First-principles data

According to HSE06 on r²SCAN geometries, an O atom (of a hydroxyl; neighbours In at 2.13 Å (which has 6 O), In at 2.17 Å (6 O); H at 0.980 Å; 0.98 Å from the defect) at interstitial H (charge +1; as a hydroxyl; nearest metals Ga at 2.4 Å, In at 2.5 Å, Ga at 2.6 Å, In at 2.7 Å and Ga at 2.8 Å) in amorphous In-Ga mixed oxide with a molar In-to-Ga ratio of 1:2 (remark: such values missed their lab check; a learned potential made the glass; the sign means little, as η is near 1) has a quadrupole coupling C_Q of ¹⁷O of 6.41 MHz and a field-gradient asymmetry η of 0.74.

According to r²SCAN ΔSCF on r²SCAN+rVV10 geometries, a Si atom (in C6H15O3Si; bonded to 3 O, and to O of the surface) of reacted Si(OEt)4 (split into C6H15O3Si (on O and Zn) and C2H5O (on Zn)) on clean amorphous InGaZnO4 (surface concentration Γ = 0.86 nm⁻²) (remark: its lab check passed, but had no case like this; one small patch, and a learned potential made the glass; other products may be lower) has a core-level Si 2p3/2 binding energy (from the vacuum level of the adsorbate-free surface, calibrated to one measured line) of 108.26 eV.

At the DFT (r2SCAN) level, O at the Σ9 symmetric tilt boundary with GB plane (114) and tilt axis [1-10] in bcc Mo (one segregated atom for every 0.84 nm² of boundary) (remark: not checked against measurements) shows a free-surface segregation energy from an interstitial site in bulk Mo (negative if bound) (solute at its most stable site on either fracture surface) of -4.17 eV.

At the DFT-PBEsol level, zinc blende GaN with Gd on 4.17% of the cation sites (stress-free, one quasi-random Ga46Gd2N48 cell) (remark: not checked against measurements) shows an energy relative to the wurtzite phase of 17.3 meV per formula unit.

At the ωB97M-V//PBE0-D3(BJ) level, the gas-phase reaction Zr(nPr)(NMe2)3 → ZrH(NMe2)3 + propene (remark: not checked against measurements) shows a reaction enthalpy at 298 K of 104.4 kJ/mol, a Gibbs energy of reaction at 298 K and 1 bar of 54 kJ/mol, a Gibbs energy of reaction at 500 K and 1 bar of 18 kJ/mol and a Gibbs energy of reaction at 700 K and 1 bar of -18 kJ/mol.

At the DFT (LDA) level, a CuInP2S6-type monolayer of CuInP2Se6 in its polar form (the polar form is taken with its dipole pointing up, in an applied vertical field D/ε0, positive upward, atoms held fixed) (remark: not checked against measurements) shows a computed band gap at 2 V/nm of 0.958 eV.

According to DFT (r2SCAN), β-Ga2O3 (C2/m) with Zr on 2.5% of the Ga sites (9.5×10²⁰ cm⁻³) (periodic array of neutral dopants, site beside 6 O, at the undoped r2SCAN lattice, no spin-orbit coupling) (remark: the same calculation in HSE06 missed its lab check) has a computed change in the band gap (undoped host with as many electrons in jellium) of -0.012 eV, a rise of the absorption edge (undoped host with as many electrons in jellium) of 1.039 eV, an optical effective mass (undoped host with as many electrons in jellium) of 0.425 m_e and a unscreened plasma energy (undoped host with as many electrons in jellium) of 1.76 eV.

According to PBE0-D3(BJ)//ωB97X-D3(BJ), gaseous AlMe2(Me-amd) (name: (N,N'-dimethylacetamidinato)dimethylaluminium) (remark: not checked against measurements; the ion is at best metastable; a dipole-bound anion wouldn't show in this basis) has an adiabatic electron affinity of -0.61 eV.

At the harmonic transition-state theory on rev-vdW-DF2 level, splitting of chemisorbed SiH3I into adsorbed SiH2I and a hydrogen adatom on Si-terminated Mo3Si(110) (remark: this method missed its lab check on barriers; it probably has a faster way to split) shows a log10 of the forward rate constant in s⁻¹ (200 °C) of 10.5, a log10 of the forward rate constant in s⁻¹ (300 °C) of 11.1, a log10 of the forward rate constant in s⁻¹ (400 °C) of 11.5 and a log10 of the reaction probability per collision from the gas (300 °C) of 0.0.

According to r²SCAN+rVV10, P42/nmc HfO2 containing 6.25 cation% Sn and non-compensating O vacancies on 3.12% of the O sublattice (zero stress, one Hf30Sn2O62 special quasirandom structure (SQS)) (remark: this method missed its lab check) has an energy relative to the polar Pca21 phase of 47.9 meV per formula unit.

At the a collision-limit estimate on CCSD(T)//PBE0-D3(BJ) level, the gas-phase reaction [Li(OMe)]2 → 2 Li(OMe) (remark: not checked against measurements) shows a log10 of an upper bound on the high-pressure rate constant in s⁻¹ (200 °C) of -9.9, a log10 of an upper bound on the high-pressure rate constant in s⁻¹ (300 °C) of -5.3 and a log10 of an upper bound on the high-pressure rate constant in s⁻¹ (400 °C) of -2.0.

According to B2GP-PLYP-D3(BJ)//ωB97X-D3(BJ), the gas-phase dissociative ionization e⁻ + nHexNH2 → CH3CH2CH2CH2CH2 + CH2NH2⁺ + 2 e⁻ (parent molecule: hexylamine) (remark: this method's mean absolute error is over its lab check's limit) has a thermochemical threshold energy at 0 K of 9.61 eV.

According to r²SCAN on HSE06 geometries, an O monovacancy in quartz (O2Si) [P3_221] (charge +1, spin 1/2, about C1 symmetry, nucleus: O with 2 Si at 1.61 to 1.62 Å, 1.62 Å from the atom with the most spin, the 3rd highest in isotropic coupling's size of 3 such) (remark: this charge is never the stable one) has a quadrupole coupling eQVzz/h of ¹⁷O of -4.91 MHz and a net spin on the atom (in its Voronoi cell) of 0.076 electrons.

At the rev-vdW-DF2//r²SCAN+rVV10 level, the etch reaction InF3(s) + CH4(g) → InF2(CH3)(g) + HF(g) of bulk InF3 [R-3c] (remark: only r2SCAN+rVV10 has a lab check's verdict) shows an overall reaction energy per atom removed of 3.27 eV.

According to rev-vdW-DF2, the elementary step CH2C(C)C(C)CHCHCC* + * → CH2C(C)C(C)CHCHC* + C* on Ru(0001) (remark: this method missed its lab check) has an activation barrier from the adsorbed reactant of 0.97 eV.

According to ωB97X-D3(BJ), gaseous Rh(hfac)⁺ (doublet, cation of: (hexafluoroacetylacetonato)rhodium) has a Hirshfeld charge on the Rh atom of 0.86 e, a Hirshfeld charge on the hexafluoroacetylacetonato ligand of 0.14 e, a Hirshfeld spin population on the Rh atom of 0.99 and a Hirshfeld spin population on the hexafluoroacetylacetonato ligand of 0.01.

According to PBEsol on r²SCAN+rVV10 geometries, a free-standing (100) film of 2 cation layers cut from polar orthorhombic (Pca21) HfO2 (polar axis c, with 2 H2O taken up on each face per 25 Å² cell) (remark: the same calculation in r2SCAN+rVV10 missed its lab check) has a surface energy (mean of both faces, relative to the crystal and free H2O at 0 K) of -0.2 J/m².

At the ωB97M-V//ωB97X-D3(BJ) level, the gas-phase oxidative addition Ir(acac)(CO) + N2H4 → Ir(acac)(NH2)2(CO) (acac: acetylacetonate) (remark: this method missed its lab check on activation energies; spin-contaminated) shows an activation enthalpy at 298 K (from separated reactants, singlet path) of 11.8 kJ/mol.

At the optB88-vdW//rev-vdW-DF2 level, the reaction CH2OH* → CH2* + OH* on Si/Ti-terminated C54-TiSi2(131) (axes a < b < c) (remark: the same calculation in rev-vdW-DF2 missed its lab check) shows an activation barrier from the adsorbed reactant of 0.40 eV.

According to a collision-limit estimate on PBE0-D3(BJ), the gas-phase reaction Co(CO)2(NO)(PH3) → Co(CO)(NO)(PH3) + CO (remark: not checked against measurements; the functionals disagree widely) has a log10 of an upper bound on the high-pressure rate constant in s⁻¹ (200 °C) of 2.2, a log10 of an upper bound on the high-pressure rate constant in s⁻¹ (300 °C) of 5.1 and a log10 of an upper bound on the high-pressure rate constant in s⁻¹ (400 °C) of 7.1.

According to PBE0-D3(BJ)//ωB97X-D3(BJ), the gas-phase dissociation SnMe(NMe2)3 → SnMe(NMe2)2 + NMe2 (remark: not checked against measurements) has a bond dissociation energy at 0 K of 2.34 eV.

At the HSE06 on r²SCAN geometries level, InP (indium phosphide) [F-43m] (under [211] uniaxial tensile stress) (remark: the same calculation in r2SCAN missed its lab check) shows an ideal tensile strength (estimated at r2SCAN's peak strain) of 13.0 GPa.

At the RPBE+D4 level, Si substituting for Al at the coincidence interface of Al3Sc(111) with two sheets of graphene (one solute atom in 0.87 nm², cells matched 3:16 at the surfaces, in-plane twist 30°, graphene strains 1.8% and 1.8%) (remark: the same calculation in r2SCAN missed its lab check; an idealized interface, with no sites tried inside the graphene) shows a Rice-Wang change in the work of separation per solute atom (negative if embrittling) (solute on the Al3Sc fracture surface) of -0.01 eV.

According to PBEsol on r²SCAN geometries, Ru at an Ti site in a-Ti38B25N37 (unweighted average over sites) (remark: not checked against measurements; a learned potential made the glass) has a substitution energy (against bulk Ru and bulk Ti) of 2.71 eV.

According to hybrid DFT (HSE06), a Si atom (bonded to 3 O at 1.61 to 1.62 Å and 1 Si at 2.40 Å; 0.1 Å into the Si from the interface) in a stack of Si(001) with an overlayer of SiO2 (remark: one small model of the interface) has an intrinsic-atomic-orbital (IAO) charge of Si (ground state) of 1.45 e.

According to transition-state theory with Eckart tunneling on ωB97M-V//ωB97X-D3(BJ), the gas-phase formation of Pt(CH3)Cl(CO)2 and Al(CH3)2Cl from PtCl2(CO)2 and Al(CH3)3 via ligand exchange (remark: not checked against measurements; overstated, as the saddle lies below the reactants) has a log10 of the rate constant in cm³ molecule⁻¹ s⁻¹ (100 °C, high-pressure limit) of -15.5, a log10 of the rate constant in cm³ molecule⁻¹ s⁻¹ (200 °C, high-pressure limit) of -15.5, a log10 of the rate constant in cm³ molecule⁻¹ s⁻¹ (300 °C, high-pressure limit) of -15.4 and a log10 of the rate constant in cm³ molecule⁻¹ s⁻¹ (400 °C, high-pressure limit) of -15.3.

According to ωB97M-V//ωB97X-D3(BJ), the neutral loss of Cl from rearranged gaseous SnCl3(OAc)⁺ yielding the fragment ion SnCl2(OAc)⁺ (remark: not checked against measurements) has a dissociation energy at 0 K of 0.87 eV.

At the LAK on r²SCAN geometries level, an O atom (bonded to 1 Ga and 3 Zn; 3.46 Å from the defect) at interstitial H (charge -1; as H on metal; nearest metals Zn at 1.6 Å, Zn at 2.7 Å, Zn at 2.8 Å, Zn at 3.0 Å and Zn at 3.2 Å) in amorphous Ga-Zn oxide (Ga:Zn = 1:5) (remark: such values missed their lab check; a learned potential made the glass; usually not the lowest form at this charge; includes a lasting rearrangement of the glass) shows a quadrupole coupling C_Q of ¹⁷O of -3.10 MHz.

According to DFT (r2SCAN), the Ni-Al compound NiAl [Pm-3m] (pulled along [100] under a steady isostatic pressure of 4 GPa, otherwise free to deform, stress and strain zeroed after pressurization) has a volume change (at 15% tensile strain) of 2.5 %, a volume change (at 17.5% tensile strain) of 2.9 %, a volume change (at 20% tensile strain) of 3.4 %, a volume change (at 22.5% tensile strain) of 3.8 %, a volume change (at 25% tensile strain) of 4.3 % and a volume change (at 27.5% tensile strain) of 5.1 %.

At the HISS + transition-state theory with a kT/h prefactor level, a C dangling bond (backed by three C, a C on a Si site of the top layer) near the interface of SiO2 on the polar faces of 4H-SiC (model 4) (0.9 Å into the 4H-SiC from interface 1, the Si face, (0001), of 4H-SiC against SiO2, total charge 0, reaction: C-H + HF → C-F + H2) (remark: one path at one site in one model; an end point may not be fully relaxed; more than one step, with one saddle converged; a lower spin state wasn't relaxed; not checked against measurements) shows a log10 of the zero-point-corrected forward rate per second (at 125 °C) of -36.7, a log10 of the zero-point-corrected forward rate per second (at 400 °C) of -16.2, a log10 of the zero-point-corrected reverse rate per second (at 125 °C) of -25.9 and a log10 of the zero-point-corrected reverse rate per second (at 400 °C) of -9.8.

At the scalar-relativistic r²SCAN level, the cobalt–rhenium neutral-atom pair in isolation (lowest electronic state found, classical scattering, repulsive part of the potential, vs. center-of-mass energy) (remark: not checked against measurements) shows a momentum-transfer cross section (at 100 eV) of 3.93 Å², a momentum-transfer cross section (at 300 eV) of 2.63 Å², a momentum-transfer cross section (at 1000 eV) of 1.55 Å² and a momentum-transfer cross section (at 3000 eV) of 0.874 Å².

According to transition-state theory on ωB97M-V//r²SCAN+rVV10, the reaction SiCl2(g) + H* → SiHCl2* (insertion in a surface bond) at a surface Si atom on H-covered Si0.5Ge0.5(001)-2×1, strained to the lattice of Si (−2.0%) (2.36 nm² cell) (remark: not checked against measurements; one random arrangement of the alloy) has a log10 of the rate of crossing the barrier in s⁻¹ (from the gas at 1 Torr, per free site, 400 °C) of -1.3, a log10 of the rate of crossing the barrier in s⁻¹ (from the gas at 1 Torr, per free site, 600 °C) of -0.7, a log10 of the rate of crossing the barrier in s⁻¹ (from the gas at 1 Torr, per free site, 800 °C) of -0.2, a log10 of the rate of crossing the barrier in s⁻¹ (from the gas at 1 Torr, per free site, 1000 °C) of 0.1, a log10 of the rate constant of crossing the barrier in s⁻¹ (from the adsorbed state, 400 °C) of 5.9 and a log10 of the rate constant of crossing the barrier in s⁻¹ (from the adsorbed state, 600 °C) of 7.3.